Simulation summary

Task: estimate the DFT-PBEsol result for YCuSTe in R-3m (remark: doubtful).
Answer: low-frequency dielectric constant 19.2